Simulation summary

With B3LYP, we obtain for Cu3AuI4 [P-43m] (remark: doubtful: it includes the strain energy of another functional's geometry) an energy of mixing ΔE_mix (reference states: CuI and AuI, both in space group F-43m) of 5.164 meV/atom.